Calculations on a substitutional Ta impurity at the Zr site (site 2 of 2) in HfZrH$_{4}$ (space group Imma, no. 74) (1 in 4) with r2SCAN+rVV10 yield a substitution energy of 1.82 eV.